Calculations on Lu$_{4}$NO$_{3}$ (space group Pm-3m) with HSE06 yield a Poisson's ratio (Hill average) of 0.239, a longitudinal speed of sound in a polycrystal of 5.011 km/s, a transverse speed of sound in a polycrystal of 2.936 km/s and an elastic Debye temperature of 412.7 K.
Calculations on Zr$_{3}$SiC (space group Pm-3m) with PBEsol yield a Poisson's ratio (Hill average) of 0.399, a longitudinal speed of sound in a polycrystal of 5.706 km/s, a transverse speed of sound in a polycrystal of 2.342 km/s and an elastic Debye temperature of 304.6 K.
Calculations on InBa$_{3}$O (space group Pm-3m) with r2SCAN yield a Poisson's ratio (Hill average) of 0.304, a longitudinal speed of sound in a polycrystal of 3.234 km/s, a transverse speed of sound in a polycrystal of 1.718 km/s and an elastic Debye temperature of 177.6 K.
Calculations on In$_{2}$Sc$_{6}$O (space group Fm-3m) with r2SCAN yield a Poisson's ratio (Hill average) of 0.276, a longitudinal speed of sound in a polycrystal of 5.417 km/s, a transverse speed of sound in a polycrystal of 3.014 km/s and an elastic Debye temperature of 367.1 K.